Simulation summary

Calculations on a freestanding HfO2 membrane with (-111) faces and 6 cation layers, derived from the monoclinic P21/c polymorph (with 2 H2O taken up on each face, doped with 1 Al for Hf and 1 interstitial H per 44 Å² cell, dopants in the middle layers) with r²SCAN+rVV10 (remark: not checked against measurements) yield an avg. effective CN of Al of 5.5, a mean distance from Al to its bonded neighbours of 1.938 Å, an average Bader charge of Al of 2.52 e, a shortest Al–H distance of 2.23 Å and a mean change in the vectors of bonds distant from the dopant sites of 0.02 Å.